Simulation summary

When GaHfNi2SbZr (space group Fdd2) is calculated with HSE06, the energy of mixing from Zr2Ni2GaSb and Hf2Ni2GaSb in the I-42d structure is 0.408 meV/atom.